{"compound": "a-HfO₂ (6.7 OH/nm²)", "system": "reaction [C5H7O2]* + MoCl5 → Cl* + [C5H7O2]MoCl4* at a full inhibitor layer of acetylacetone (enol) (bound by Hacac + OH* → C5H7O2* + H2O; 3.3 per nm²), 1.19 nm² periodic slab model", "method": "HSE06-D3(BJ)//r²SCAN+rVV10", "remark": "not checked against measurements; an electron may have moved between the precursor and the surface; its electronic state is in doubt; one patch of a glass that a learned potential made; the adsorbed precursor is ionized, so this holds only at about one per cell", "ΔE‡ (from the adsorbed state) [eV]": 1.51}